DFT results

Ga,V-codoped polar orthorhombic Hf0.5Zr0.5O2 (Pca2₁) with 9.38% Ga and 9.38% V on the cation sites, unstressed, one Hf13Zr13Ga3V3O64 special quasi-random structure, single-domain, long axis labelled 1, positive 3 along the polarization relative to the fluorite parent phase by r2SCAN+rVV10 (remark: not checked against measurements) => piezoelectric tensor component e33 -1.44 C/m2, piezoelectric tensor component e31 -3.33 C/m2, piezoelectric tensor component e32 -1.97 C/m2, piezoelectric tensor component e15 -0.69 C/m2, piezoelectric tensor component e24 0.66 C/m2
amorphous InGaZnO4 quenched at 270 K/ps, Zn atom (with a share of the trapped electrons; neighbours O at 1.85, 2.08 and 2.13 Å; nearest metal In at 2.53 Å; 4.87 Å from the defect) at interstitial H (charge -1; as a hydroxyl; nearest metals Zn at 2.1 Å, Ga at 2.3 Å, Ga at 2.5 Å, In at 2.9 Å and In at 3.2 Å) by DFT-r2SCAN (remark: a learned potential made the glass; metals trap two of the electrons, and in HSE06 such forms are almost never as stable as charge +1; includes a lasting rearrangement of the glass) => sphere-projected s population difference for the same atom (defective minus defect-free) 0.06
polar orthorhombic (Pca21) ZrO2 with Al on 6.25% of the cation sites and Ta on 6.25% of the cation sites, (001) film at 0% biaxial strain, one quasi-random Zr28Al2Ta2O64 cell by r2SCAN+rVV10 => average effective coordination number of O 3.3, mean O bond length 2.115 Å
CH3CC(O)CCHCHC adsorbed on the Ir(111) surface by optB88-vdW//rev-vdW-DF2 (remark: the same calculation in rev-vdW-DF2 missed its lab check) => formation energy relative to CH4(g), H2O(g) and H2(g) 7.25 eV
the gas-phase dissociative ionization e⁻ + MoCpF2 → MoCpF + F⁺ + 2 e⁻ by ωB97M-V//ωB97X-D3(BJ) (remark: not checked against measurements; a ground state's spin is unsure) => thermodynamic threshold energy at 0 K 22.24 eV
Ru(0001) surface with a 1/4 ML p(2×2) oxygen adlayer in hcp hollow sites, I atom (bonded to Hf, and to 3 Ru of the surface; one of 2 alike) of intact adsorbed HfI4, surface concentration Γ = 0.99 nm⁻² by r2SCAN on r2SCAN+rVV10 geometries (remark: partly dissociated, with a bond stretched by over 18%; a bond of the surface opens) => ground-state Bader charge of I -0.28 e, q_Bader(I) with the core hole (hole charge included) 0.02 e, adsorbate Bader electron gain in the core-hole state (overstates charge transfer) 0.78, peak-to-peak variation of the initial-state iodine 3d5/2 shift among like atoms 0.08 eV
Si (Fd-3m, no. 227), 30° Shockley partial dislocation with an K interstitial, Burgers vector 1/6⟨112⟩, line along ⟨110⟩, glide plane (111), core structure: glide set, with its core atoms paired along the line, one defect per 15.4 Å of line by HSE06 on r2SCAN geometries (remark: the same calculation in r2SCAN missed its lab check) => binding energy to the dislocation (positive = attractive) at a Fermi level 0.16 eV above the VBM 3.73 eV, binding energy to the dislocation (positive = attractive) at a Fermi level 1.11 eV above the VBM 3.25 eV
adsorbed atomic C on Al/Sc-terminated, (111)-oriented Al3Sc predosed with N to a coverage of 14.6 × 10¹⁴ atoms/cm², periodic surface cell of 1.16 square nanometres by r2SCAN+rVV10//rev-vdW-DF2 (remark: the same calculation in rev-vdW-DF2 missed its lab check on clean surfaces; the surface itself rearranges; the layer rearranges into a higher form than its reference, and a lower one may exist; an adsorbed atom has sunk below the surface; the layer has a lower arrangement that the search missed; may include a further rebuilding of the surface) => ΔE_ads relative to the clean surface (positive = weaker adsorption) -0.64 eV